| Compound | Symmetry | Case | Functional | Remark | Formation energy [eV/atom] |
|---|---|---|---|---|---|
| PdIr | P-3m1 | 2 + 2 superlattice | PBE | - | 0.1 |
| LaGeSn | #119 | - | r2SCAN | doubtful: it includes the strain energy of another functional's geometry | -0.7 |